First-principles data

Compound, System, Theory, Remark, W-O Wiberg bond order (bond to the leaving group), Intrinsic atomic orbital charge on the leaving O [e]
transition state for aqueous cleavage of the W-O bond in the WO2(OH)-OWO2OH cluster model of WO3 by OH⁻, "3 further explicit waters, etchant at 1 mol/L, hydrolysis; at this point: W-O breaks", ωB97M-V/SMD//B3LYP-D4, the vibrations don't confirm a saddle, 0.09, -0.74